First-principles data

With PBEsol, we obtain for orthorhombic ordered Ba$_{1.5}$Sr$_{0.5}$Bi(100) [Immm, No. 71] (10.6 Å slab) a surface energy γ of 0.54 J/m^2.